Computed values

According to r²SCAN+rVV10, HCl/MgO(100) (5.7 molecules nm⁻² adsorbed on the clean surface) (1.41 nm² cell) (remark: a rebuilt layer, which a real surface needn't reach; from a provisional projection) has a bond-averaged Cl-Mg ICOHP for added Cl atoms with Mg coordination number 2 of -1.37 eV and a mean ICOBI per Cl–Mg bond, added Cl with 2 Mg neighbors of 0.18.